Calculated properties

Compound	Symmetry	System	Theory	Result
Pr₂AgSi₃	Imm2, no. 44	-	r²SCAN	shear modulus 55 GPa; modulus of elasticity 138 GPa
MgFeGaO₄	P4₁22, no. 91	(001) surface plane	r²SCAN	surface energy σ 1.49 J/m2